Within HSE06, CaPbZn [P6$_3$mc] is found to have a computed band gap of 0.00 eV.
Within HSE06, CrEu$_2$O$_6$Sn [Fm$\bar{3}$m] is found to have a computed band gap of 0.00 eV.
Ag2MnAuBr6 [R3] was studied in r2SCAN+U+rVV10, where its computed band gap equals 0.00 eV.
Within HSE06, Cs$_2$I$_5$PaS [I4mm] is found to have a computed band gap of 2.88 eV.